compound & space group & case & method & remark & result \\
\hline
rutile TiO₂ & P4₂/mnm & Ir_Ti center, net spin 2 μB at charge +3 and 3 μB at charge +2 & DFT-HSE06 & the spin is unsure; depends on the cell's size; such energies were too low in their lab check & vertical emission energy for radiative capture of an electron by the defect in charge state +3 2.38 eV \\
rutile SnO2 & P42/mnm & Co on Sn's site, net spin 1 μB at charge 0 and 2 μB at charge -1, in a metastable form at charge -1 & DFT-HSE06 & a lower electronic state was found; such energies were too low in their lab check & vertical emission energy for radiative capture of an electron by the defect in charge state 0 0.36 eV; vertical electron photoionization energy of the defect in charge state -1 2.18 eV; vertical transition energy for radiative hole capture, initial charge state -1 0.68 eV; vertical absorption energy for exciting a valence band electron to the defect at charge 0 2.50 eV \\
monoclinic InGaZnO₄ (indium gallium zinc oxide) & P2/m & (N_O–Sn_In) defect complex, with its cations ordered, on the In site with 6 O neighbours at a mean 2.19 Å and the O site with 3 In + 1 Zn neighbours at a mean 2.12 Å, net spin 2 μB at charge +2 and 1 μB at charge +1, in a metastable form at charge +1 & HISS & one charge is never the lowest (negative U); the pair isn't bound at some charges; such values missed their lab check & vertical emission energy for radiative capture of an electron by the defect in charge state +2 1.77 eV; vertical absorption energy for exciting a valence band electron to the defect at charge +2 2.28 eV \\
c-Si & - & (Te_Si–Cᵢ) defect complex, net spin 0 μB at charge +2 and 1 μB at charge +1 & DFT-r2SCAN & such energies were too low in their lab check & vertical emission energy for radiative capture of an electron by the defect in charge state +2 0.40 eV; vertical absorption energy for exciting a valence band electron to the defect at charge +2 0.37 eV \\
orthorhombic HfO₂ (hafnium oxide) & Pca2₁ & Sr_Hf center, net spin 1 μB at charge -1 and 0 μB at charge -2 & DFT-HSE06 & one charge is never the lowest (negative U); such energies were too low in their lab check & vertical emission energy for radiative capture of an electron by the defect in charge state -1 3.36 eV; vertical absorption energy for exciting a valence band electron to the defect at charge -1 2.73 eV \\
4H-SiC & - & (P_Si–V_C) defect complex, on the quasi-cubic site of C and the quasi-cubic site of Si, net spin 1 μB at charge +2 and 0 μB at charge +1, in a metastable form at charge +1 & DFT-HSE06 & such energies were too low in their lab check & vertical emission energy for radiative capture of an electron by the defect in charge state +2 1.74 eV; vertical electron photoionization energy of the defect in charge state +1 2.65 eV; vertical transition energy for radiative hole capture, initial charge state +1 0.50 eV; vertical absorption energy for exciting a valence band electron to the defect at charge +2 1.40 eV \\
cubic Sc₂O₃ & Ia3̄ & Mg_Sc center, on the Sc site with 6 O neighbours at a mean 2.12 Å, net spin 1 μB at charge 0 and 0 μB at charge -1, in a metastable form at charge 0 & DD-r²SCAN & the same atoms are lower as another defect; such values missed their lab check & vertical emission energy for radiative capture of an electron by the defect in charge state 0 4.01 eV; vertical absorption energy for exciting a valence band electron to the defect at charge 0 2.71 eV \\
rhombohedral perovskite AlLaO₃ & - & V_La center, net spin 4 μB at charge +1 and 3 μB at charge 0 & DD-r²SCAN & the spin is unsure; such values missed their lab check & vertical emission energy for radiative capture of an electron by the defect in charge state +1 4.33 eV; vertical absorption energy for exciting a valence band electron to the defect at charge +1 1.92 eV \\
monoclinic ZrO₂ & - & Au_Zr center, net spin 0 μB at charge -1 and 1 μB at charge -2 & DFT-r2SCAN & the host also self-traps holes; such energies were too low in their lab check & vertical transition energy for radiative hole capture, initial charge state -2 1.49 eV; vertical absorption energy for exciting a valence band electron to the defect at charge -1 3.80 eV \\
zinc-blende SiGe & - & (V_Si–Oᵢ) defect complex, an ordered alloy, net spin 1 μB at charge -1 and 0 μB at charge -2 & DFT-HSE06 & the same atoms are lower as another defect; such energies were too low in their lab check & vertical emission energy for radiative capture of an electron by the defect in charge state -1 0.08 eV; vertical electron photoionization energy of the defect in charge state -2 0.38 eV; vertical transition energy for radiative hole capture, initial charge state -2 0.72 eV; vertical absorption energy for exciting a valence band electron to the defect at charge -1 1.01 eV \\
HfZrO4 & Pc & S on O's site, on the O site with 2 Hf + 1 Zr neighbours at a mean 2.11 Å, net spin 0 μB at charge +4 and 1 μB at charge +3, in a metastable form at charge +4 & DD-r²SCAN & it has rearranged away from the named sites; one charge is never the lowest (negative U); such values missed their lab check & vertical emission energy for radiative capture of an electron by the defect in charge state +4 2.31 eV \\
cubic C & Fd3̄m & (Sn_C–V_C) defect complex, net spin 1 μB at charge -1 and 0 μB at charge -2 & DFT-HSE06 & such energies were too low in their lab check & vertical emission energy for radiative capture of an electron by the defect in charge state -1 2.16 eV; vertical electron photoionization energy of the defect in charge state -2 2.24 eV; vertical transition energy for radiative hole capture, initial charge state -2 3.05 eV; vertical absorption energy for exciting a valence band electron to the defect at charge -1 3.13 eV \\
zinc-blende GaAs & F-43m & Zn on Ga's site next to a vacancy of As, net spin 0 μB at charge +2 and 1 μB at charge +1 & DFT-r2SCAN & one charge is never the lowest (negative U); such energies were too low in their lab check & vertical emission energy for radiative capture of an electron by the defect in charge state +2 0.36 eV; vertical absorption energy for exciting a valence band electron to the defect at charge +2 0.60 eV \\
bixbyite In2O3 & Ia-3 & As on O's site, net spin 1 μB at charge +4 and 0 μB at charge +3 & DD-r²SCAN & it has rearranged away from the named sites; one charge is never the lowest (negative U); the host also self-traps holes; such values missed their lab check & vertical transition energy for radiative hole capture, initial charge state +3 0.93 eV; vertical absorption energy for exciting a valence band electron to the defect at charge +4 2.98 eV \\
tetragonal HfSiO₄ & I4₁/amd & N_O center, net spin 0 μB at charge +1 and 1 μB at charge 0 & DFT-HSE06 & one charge is never the lowest (negative U); the same atoms are lower as another defect; the spin is unsure; a lower electronic state was found; such energies were too low in their lab check & vertical emission energy for radiative capture of an electron by the defect in charge state +1 0.93 eV; vertical absorption energy for exciting a valence band electron to the defect at charge +1 6.31 eV \\
hexagonal La2O3 & P-3m1 & vanadium (V, which isn't a vacancy) on La's site, net spin 1 μB at charge +3 and 0 μB at charge +2 & DFT-r2SCAN & one charge would lose its carrier to a band; such energies were too low in their lab check & vertical emission energy for radiative capture of an electron by the defect in charge state +3 3.49 eV \\